Formula & Space group & Theory & Result \\
\hline
orthorhombic Hf₅ZrSi₃ & Amm2 & r2SCAN meta-GGA & density 10.36 g/cm³; mean distance to the nearest neighbour 2.744 Å; lattice constant a 3.732 Å; lattice constant b 12.61 Å; lattice constant c 7.270 Å; mean distance from Hf to its 11 nearest neighbours 3.011 Å \\
tetragonal ZnCdSi₂As₄ & I4̄ & HSE06 hybrid DFT & density 4.868 g/cm³; mean distance to the nearest neighbour 2.409 Å; lattice constant a 5.763 Å; lattice constant c 10.96 Å; mean distance from Zn to its 4 nearest neighbours 2.495 Å; mean distance from Cd to its 4 nearest neighbours 2.617 Å \\
La4HfTi2O12 & R-3 & HSE06 hybrid DFT & density 7.042 g/cm³; mean distance to the nearest neighbour 2.056 Å; lattice constant a 5.617 Å; lattice constant c 26.46 Å; mean distance from Ti to its 6 nearest neighbours 1.977 Å; mean distance from Hf to its 6 nearest neighbours 2.052 Å \\
triclinic ordered Cs₀.₇₅Rb₀.₂₅Hg & P1 & r2SCAN meta-GGA & density 5.640 g/cm³; mean distance to the nearest neighbour 3.436 Å; lattice constant a 7.172 Å; lattice constant b 7.543 Å; lattice constant c 7.627 Å; mean distance from Cs to its 13 nearest neighbours 4.255 Å \\
cubic Nb₄Ru₈LiIn₃ & Pm3̄m & r2SCAN meta-GGA & density 10.21 g/cm³; mean distance to the nearest neighbour 2.701 Å; lattice constant a 6.291 Å; mean distance from Li to its 8 nearest neighbours 2.678 Å; mean distance from In to its 8 nearest neighbours 2.740 Å \\
Cs2NaLi2Br5 & C2/m & HSE06 hybrid DFT & density 3.509 g/cm³; mean distance to the nearest neighbour 2.803 Å; lattice constant a 15.81 Å; lattice constant b 4.470 Å; lattice constant c 10.44 Å; β of the conventional cell 115.7 ° \\
tetragonal KRb₄AuO₂Te & P4/mmm & HSE06 hybrid DFT & density 4.063 g/cm³; mean distance to the nearest neighbour 2.646 Å; lattice constant a 5.705 Å; lattice constant c 9.262 Å; mean distance from K to its 2 nearest neighbours 2.631 Å; mean distance from Rb to its 2 nearest neighbours 2.860 Å \\
monoclinic Ti₂V₄MoWSi₄ & Cm & r2SCAN meta-GGA & density 6.895 g/cm³; mean distance to the nearest neighbour 2.502 Å; lattice constant a 8.513 Å; lattice constant b 6.549 Å; lattice constant c 6.350 Å; β of the conventional cell 109.8 ° \\
triclinic Ba₃CaW₂O₆F₈ & P1 & DFT (PBEsol) & density 6.021 g/cm³; mean distance to the nearest neighbour 2.120 Å; lattice constant a 7.039 Å; lattice constant b 7.173 Å; lattice constant c 7.347 Å; mean distance from Ba to its 10 nearest neighbours 2.794 Å \\
monoclinic Sr₆Te₅Se & C2/m & HSE06 hybrid DFT & density 4.724 g/cm³; mean distance to the nearest neighbour 3.260 Å; lattice constant a 8.120 Å; lattice constant b 14.06 Å; lattice constant c 8.116 Å; β of the conventional cell 109.5 ° \\
tetragonal Yb₃GdCu₈ & P4̄m2 & DFT (PBEsol) & density 10.44 g/cm³; mean distance to the nearest neighbour 2.684 Å; lattice constant a 5.125 Å; lattice constant c 7.174 Å; mean distance from Yb to its 16 nearest neighbours 3.027 Å; mean distance from Gd to its 16 nearest neighbours 3.032 Å \\
monoclinic HfSn₃O₈ & P2 & HSE06 hybrid DFT & density 7.697 g/cm³; mean distance to the nearest neighbour 2.030 Å; lattice constant a 4.782 Å; lattice constant b 5.728 Å; lattice constant c 5.219 Å; β of the conventional cell 90.61 ° \\
orthorhombic Zr₂PdPt₃Si₄ & C222 & r2SCAN meta-GGA & density 10.24 g/cm³; mean distance to the nearest neighbour 2.481 Å; lattice constant a 5.632 Å; lattice constant b 10.12 Å; lattice constant c 5.611 Å; mean distance from Pt to its 4 nearest neighbours 2.433 Å \\
BaCaMg4Bi4 & Cmmm & HSE06 hybrid DFT & density 5.940 g/cm³; mean distance to the nearest neighbour 3.104 Å; lattice constant a 6.456 Å; lattice constant b 14.93 Å; lattice constant c 6.441 Å; mean distance from Ba to its 8 nearest neighbours 3.722 Å \\
tetragonal Ta₈V₃Mo & I4mm & r2SCAN meta-GGA & density 14.07 g/cm³; mean distance to the nearest neighbour 2.758 Å; lattice constant a 4.544 Å; lattice constant c 19.39 Å; mean distance from Mo to its 8 nearest neighbours 2.759 Å; mean distance from V to its 8 nearest neighbours 2.751 Å \\
FeCoPt6Ni6 & Cm & r2SCAN meta-GGA & density 14.82 g/cm³; mean distance to the nearest neighbour 2.516 Å; lattice constant a 29.72 Å; lattice constant b 2.680 Å; lattice constant c 4.611 Å; β of the conventional cell 92.56 ° \\
monoclinic AlGa₃As₃Sb & Cm & HSE06 hybrid DFT & density 4.967 g/cm³; mean distance to the nearest neighbour 2.480 Å; lattice constant a 13.46 Å; lattice constant b 8.173 Å; lattice constant c 9.766 Å; β of the conventional cell 133.5 ° \\
orthorhombic MgPdAu₆ & Fmmm & r2SCAN meta-GGA & density 15.96 g/cm³; mean distance from Au to its 12 nearest neighbours 2.909 Å \\
monoclinic ZnSnPBi & Cc & DFT (PBEsol) & density 6.414 g/cm³; mean distance to the nearest neighbour 2.489 Å; lattice constant a 8.555 Å; lattice constant b 8.578 Å; lattice constant c 7.333 Å; β of the conventional cell 125.3 ° \\
La3ScO6 & R-3 & HSE06 hybrid DFT & density 5.641 g/cm³; mean distance to the nearest neighbour 2.222 Å; lattice constant a 9.973 Å; lattice constant c 11.43 Å; mean distance from La to its 6 nearest neighbours 2.429 Å \\
orthorhombic CaNi₃CuAg & Amm2 & r2SCAN meta-GGA & density 7.181 g/cm³; mean distance to the nearest neighbour 2.527 Å; mean distance from Cu to its 6 nearest neighbours 2.488 Å; mean distance from Ag to its 6 nearest neighbours 2.550 Å \\
monoclinic Pd₁₆AgAu & C2/m & r2SCAN meta-GGA & density 12.16 g/cm³; mean distance to the nearest neighbour 2.764 Å; lattice constant a 9.222 Å; lattice constant b 8.332 Å; lattice constant c 7.897 Å; β of the conventional cell 115.4 ° \\
TiMoCo6Al4 & I4/mmm & r2SCAN meta-GGA & density 7.131 g/cm³; mean distance to the nearest neighbour 2.460 Å; lattice constant a 3.892 Å; lattice constant c 18.61 Å; mean distance from Mo to its 12 nearest neighbours 2.654 Å; mean distance from Ti to its 12 nearest neighbours 2.654 Å \\
Sr4Pd6Zn2Al7Ga & I-42m & r2SCAN meta-GGA & density 5.663 g/cm³; mean distance to the nearest neighbour 2.720 Å; lattice constant a 6.247 Å; lattice constant c 20.71 Å; mean distance from Ga to its 4 nearest neighbours 2.581 Å; mean distance from Al to its 4 nearest neighbours 2.562 Å \\
rhombohedral BeHg₃Te₃S & R3m & DFT (PBEsol) & density 7.469 g/cm³; mean distance to the nearest neighbour 2.438 Å; lattice constant a 8.665 Å; lattice constant c 10.52 Å; mean distance from Te to its nearest neighbour 2.486 Å; mean distance from S to its nearest neighbour 2.071 Å \\
cubic Ba₂DySbS₆ & Fm3̄m & DFT (PBEsol) & density 4.881 g/cm³; mean distance to the nearest neighbour 2.695 Å; lattice constant a 10.07 Å; mean distance from S to its 2 nearest neighbours 2.519 Å \\
monoclinic PbAtI & Cm & r2SCAN+rVV10 & density 6.925 g/cm³; mean distance to the nearest neighbour 3.262 Å; lattice constant a 29.79 Å; lattice constant b 4.584 Å; lattice constant c 7.930 Å; β of the conventional cell 105.4 ° \\
orthorhombic Cs₂RuF₂I₃Br & Fmm2 & HSE06 hybrid DFT & density 4.027 g/cm³; mean distance to the nearest neighbour 2.679 Å; lattice constant a 10.75 Å; lattice constant b 11.28 Å; lattice constant c 11.77 Å; mean distance from Br to its nearest neighbour 2.529 Å \\
monoclinic Cu₄Al₃GaTe₈ & C2 & r2SCAN meta-GGA & density 5.403 g/cm³; mean distance to the nearest neighbour 2.593 Å; lattice constant a 8.544 Å; lattice constant b 12.00 Å; lattice constant c 8.548 Å; β of the conventional cell 90.00 ° \\
orthorhombic Ba₃Rh₃Cu₂IrSn₆ & F222 & r2SCAN meta-GGA & density 7.943 g/cm³; mean distance to the nearest neighbour 2.793 Å; lattice constant a 6.433 Å; lattice constant b 11.50 Å; lattice constant c 19.81 Å; mean distance from Ir to its 4 nearest neighbours 2.643 Å \\
Ti2Ta2Pt4Al3Cu5 & Fmm2 & r2SCAN meta-GGA & density 11.76 g/cm³; mean distance to the nearest neighbour 2.581 Å; lattice constant a 7.854 Å; lattice constant b 7.973 Å; lattice constant c 14.77 Å; mean distance from Al to its 12 nearest neighbours 2.733 Å \\
monoclinic Al₆NP₃As₂ & Pm & r2SCAN meta-GGA & density 3.019 g/cm³; mean distance to the nearest neighbour 2.224 Å; lattice constant a 6.548 Å; lattice constant b 3.792 Å; lattice constant c 9.273 Å; β of the conventional cell 90.48 ° \\